Ti4O5 (space group I4/m) by HSE03 -> near-Fermi-level density of states (DOS, window half-width ≈ 0.4 eV) 0.349 states/eV per atom
HfSeTe (space group Cm), neutral Hf-site vacancy (V_Hf) (next to 4 Se and 2 Te), 27-atom cell by rVV10 -> near-Fermi-level density of states (DOS, window half-width ≈ 0.4 eV) 0.410 states/eV per atom
ordered LaCoGe0.5Si0.5 (space group P4mm), As at the Ge position (As_Ge), 1 in 4 by HSE -> near-Fermi-level density of states (DOS, window half-width ≈ 0.4 eV) 0.483 states/eV per atom, spin polarization near E_F -6.26 %, total spin moment per cell 4.332 μB, largest atomic spin magnetic moment 1.030 μB
Cu3AsSe4 (space group P-43m) by LDA -> near-Fermi-level density of states (DOS, window half-width ≈ 0.4 eV) 0.455 states/eV per atom
SrPt3P (space group Pm), neutral P-site vacancy (V_P), 30-atom cell by r²SCAN -> near-Fermi-level density of states (DOS, window half-width ≈ 0.4 eV) 0.357 states/eV per atom
La2NiIn10 (space group I4/mmm), neutral La-site vacancy (V_La), 26-atom cell by r²SCAN (remark: doubtful) -> near-Fermi-level density of states (DOS, window half-width ≈ 0.4 eV) 0.305 states/eV per atom
Mg4Au3Bi (space group R-3m), Pt at the Au position (Pt_Au) (8-fold site), 8.33% Pt by HISS -> near-Fermi-level density of states (DOS, window half-width ≈ 0.4 eV) 0.234 states/eV per atom
Au3Cu5Sn8 (space group P3m1), neutral Au-site vacancy (V_Au) (site 1 of 3), 48-atom cell by GGA-PBEsol -> near-Fermi-level density of states (DOS, window half-width ≈ 0.4 eV) 0.353 states/eV per atom
SrPd2SiAs (space group I4mm), neutral Pd self-interstitial (Pd_i), 25-atom cell by optPBE-vdW -> near-Fermi-level density of states (DOS, window half-width ≈ 0.4 eV) 0.460 states/eV per atom
HfCoNi4 (space group F-43m) by HSE -> near-Fermi-level density of states (DOS, window half-width ≈ 0.4 eV) 0.378 states/eV per atom, spin polarization near E_F -24.16 %, largest atomic spin magnetic moment 1.911 μB
HfNbTi2O8 (space group Pmm2), neutral O-site vacancy (V_O) (site 6 of 8), 24-atom cell by HSE -> near-Fermi-level density of states (DOS, window half-width ≈ 0.4 eV) 0.228 states/eV per atom
RuIn2 (space group P4/mmm) by TPSS -> near-Fermi-level density of states (DOS, window half-width ≈ 0.4 eV) 0.485 states/eV per atom
MgZrCo4 (space group F-43m), neutral Zr-on-Co antisite defect (Zr_Co), 24-atom cell by r²SCAN -> near-Fermi-level density of states (DOS, window half-width ≈ 0.4 eV) 0.816 states/eV per atom, spin polarization near E_F -41.01 %, total spin moment per cell 17.91 μB, largest atomic spin magnetic moment 1.649 μB
Sn5Ge6C (space group Cm), neutral C self-interstitial (C_i), 36-atom cell by r²SCAN -> near-Fermi-level density of states (DOS, window half-width ≈ 0.4 eV) 0.093 states/eV per atom
Rh3Ga4 (space group R-3m), neutral Rh-site vacancy (V_Rh) (14-fold site), 28-atom cell by HSE -> near-Fermi-level density of states (DOS, window half-width ≈ 0.4 eV) 0.360 states/eV per atom
TiPt7 (space group C2/m), Zr substituting for Ti, 1 in 4 by mBEEF -> near-Fermi-level density of states (DOS, window half-width ≈ 0.4 eV) 0.808 states/eV per atom